Computed values

PBEsol (partly with r2SCAN force constants) + T-matrix and Boltzmann transport predicts that a chromium substitutional on gallium (Cr_Ga) in zinc-blende gallium arsenide (neutral defect with 3 unpaired electrons, concentration 1 × 10²⁰ cm⁻³) (remark: the same calculation in r2SCAN missed its lab check; leaves out scattering by the defect's spin or reorientation; rough, as its electronic state depends on the k-points) has a lattice thermal conductivity at 300 K (with only the defect's mass change) of 35.0 W/(m K) and a lattice thermal conductivity at 300 K (with only the defect's force-constant change) of 14.9 W/(m K).
HSE06 (partly with r2SCAN force constants) + T-matrix and Boltzmann transport gives the platinum interstitial (Pt_i) in 3C-silicon carbide [F-43m] (charge state +2, free-carrier scattering neglected, defect concentration 1 × 10²⁰ cm⁻³) (remark: the same calculation in r2SCAN missed its lab check on dopants that give free carriers; the defect's scattering is probably a little low; may not be converged in the phonon mesh; from a small supercell, whose images affect the defect strongly) a lattice thermal conductivity at 300 K (with only the defect's force-constant change, as if it had no mass) of 249 W/(m K).
PBEsol (partly with r2SCAN force constants) + T-matrix and Boltzmann transport gives the hydrogen interstitial (H_i) in argutite (germanium dioxide) (defect charge +1, conc. 1E20 cm-3, w/o free-carrier scattering, directional avg.) (remark: the same calculation in r2SCAN missed its lab check on dopants that give free carriers; the defect's scattering is probably a little low) a lattice thermal conductivity at 300 K (with only the defect's force-constant change, as if it had no mass) of 41.2 W/(m K).
r2SCAN + T-matrix and Boltzmann transport predicts that tellurium vacancies in zinc-blende ZnTe (charge state +2, free-carrier scattering neglected, defect concentration 1 × 10²⁰ cm⁻³) (remark: this method missed its lab check on dopants that give free carriers; the defect's scattering is probably a little low; a lower structure may have been missed; this charge state may not be the stable one) has a lattice thermal conductivity at 300 K (free paths limited by boundaries to 20 nm) of 1.97 W/(m K), a lattice thermal conductivity at 300 K (free paths limited by boundaries to 100 nm) of 3.21 W/(m K) and a lattice thermal conductivity at 300 K (free paths limited by boundaries to 1000 nm) of 4.92 W/(m K).
r2SCAN + T-matrix and Boltzmann transport gives a zirconium substitutional on aluminum (Zr_Al) in wurtzite aluminum nitride (defect conc. 1E20/cm3, q = -1, 2 unpaired e⁻, directional avg., excl. free-carrier scattering) (remark: this method missed its lab check on dopants that give free carriers; the defect's scattering is probably a little low; leaves out scattering by the defect's spin or reorientation) a lattice thermal conductivity at 300 K (with only the defect's force-constant change) of 150 W/(m K).
r2SCAN + T-matrix and Boltzmann transport predicts that Sr on In's site in ZnInGaO4 [R3m] (ordered model, charge -1, no free-carrier scattering, 1e20 defects/cm³, averaged over directions) (remark: this method missed its lab check on dopants that give free carriers; the defect's scattering is probably a little low; the real, disordered material conducts heat much less well) has a lattice thermal conductivity at 300 K (free paths limited by boundaries to 20 nm) of 5.52 W/(m K), a lattice thermal conductivity at 300 K (free paths limited by boundaries to 100 nm) of 9.74 W/(m K) and a lattice thermal conductivity at 300 K (free paths limited by boundaries to 1000 nm) of 16.1 W/(m K).
r2SCAN + T-matrix and Boltzmann transport gives the iron interstitial (Fe_i) in cubic boron nitride (charge state +1, 1 unpaired electron, free-carrier scattering neglected, defect concentration 1 × 10²⁰ cm⁻³) (remark: this method missed its lab check on dopants that give free carriers; the defect's scattering is probably a little low; leaves out scattering by the defect's spin or reorientation; rough, as an atom is too loosely held to be harmonic) a lattice thermal conductivity at 300 K (free paths limited by boundaries to 20 nm) of 46.6 W/(m K), a lattice thermal conductivity at 300 K (free paths limited by boundaries to 100 nm) of 88.7 W/(m K) and a lattice thermal conductivity at 300 K (free paths limited by boundaries to 1000 nm) of 118 W/(m K).
HSE06 (partly with r2SCAN force constants) + T-matrix and Boltzmann transport gives the titanium interstitial (Ti_i) in zinc-blende boron phosphide [F-43m] (charge state +1, 3 unpaired electrons, free-carrier scattering neglected, defect concentration 1 × 10²⁰ cm⁻³) (remark: the same calculation in r2SCAN missed its lab check on dopants that give free carriers; leaves out scattering by the defect's spin or reorientation) a lattice thermal conductivity at 300 K (free paths limited by boundaries to 20 nm) of 24.1 W/(m K), a lattice thermal conductivity at 300 K (free paths limited by boundaries to 100 nm) of 51.1 W/(m K) and a lattice thermal conductivity at 300 K (free paths limited by boundaries to 1000 nm) of 101 W/(m K).